DFT results

bare Mo(110) versus amorphous SiO2 with 4.1 OH per nm², initial uptake of (ethylcyclopentadienyl)(pyrrolyl)ruthenium with no inhibitor, precursor at 10 Pa
functional: transition-state theory on r2SCAN+rVV10 (no better than guessing on published processes)
remark: this method missed its lab check on sticking probabilities; first steps on ideal surfaces, not a film's selectivity; one patch of a glass that a learned potential made; the limits are for a further step that takes 1 s or no time; the slab has a lower form; this approach missed its lab check on selectivity; uptake on Mo(110) may be too high; uptake on SiO2 is rough
log10 uptake-rate ratio, Mo(110) over SiO$_{2}$, at 150 °C (lower bound): 0.0
upper end of the range of log10(rate on Mo(110) / rate on SiO$_{2}$) for uptake at 150 °C: 7.1